Calculated properties

| crystal | symmetry | case | functional | lattice thermal conductivity along the a axis within a single 100 nm grain [W/mK] | lattice thermal conductivity κ<sub>L</sub> of an individual 100 nm crystallite along the b axis [W/mK] | lattice thermal conductivity κ<sub>L</sub> of an individual 100 nm crystallite along the c axis [W/mK] |
|---|---|---|---|---|---|---|
| K2NaAlAs2 | Ibam | at 300 K | r²SCAN+rVV10 | 1.7 | 1.0 | 2.8 |